Computed values

1. OsHCl₆ (space group C2/m, monoclinic): r2SCAN+D3(BJ) net magnetization 0.4 μB/atom
2. MgV₂O₄ (magnesium vanadium oxide) (space group I4₁/amd, tetragonal), substitutional Bi on the vanadium site (Bi_V), 1 in 8: r2SCAN electronic density of states near the Fermi level (within about 0.4 eV) 0.176 states/eV per atom, spin polarization around the Fermi energy 19.07 %, net spin magnetization integrated over the cell 2 μ_B, largest on-site spin moment 1.588 μ_B